Calculations on Zr4GaAlC2 (P-6m2, No. 187) with LDA (remark: doubtful: it includes the strain energy of another functional's geometry) yield a ΔH_f of -0.75 eV/atom.